## melt-quenched amorphous InGaZnO4 (quench rate 270 K/ps), O atom (bonded to 2 In, 1 Ga and 1 Zn; 3.72 Å from the defect) at interstitial H (charge +1; as a hydroxyl; nearest metals Zn at 2.4 Å, Zn at 2.6 Å, In at 2.7 Å, Ga at 3.0 Å and In at 3.0 Å)
r2SCAN results
remark: such values missed their lab check; a learned potential made the glass; includes a lasting rearrangement of the glass
¹⁷O C_Q: 1.84 MHz
asymmetry parameter η of the electric field gradient tensor: 0.77